hydroxylated α-cristobalite SiO₂(101) (single silanols, 4.9 OH/nm²), intact adsorbed SiMe3(OEt), coverage 0.61 × 10¹⁴ cm⁻² | r2SCAN on r2SCAN+rVV10 geometries | vacuum level (VL) shift due to the adsorbate, referenced to the adsorbate-free surface: -0.41 eV